Simulation summary

Calculations on the gas-phase abstraction reaction between Co(acac)2 and CH3 producing Co(CH3C(O)CHC(CH2)O)(acac) plus CH4 (acac: acetylacetonate) with ωB97X-D3(BJ) yield a Hirshfeld charge q(Co) in the first product of 0.42 e, a newly formed C–H bond distance in product 2 of 1.10 Å, a second-product Mayer bond order for the newly created C–H bond of 1.00 and a Hirshfeld charge of the carbon atom in the second product of -0.17 e.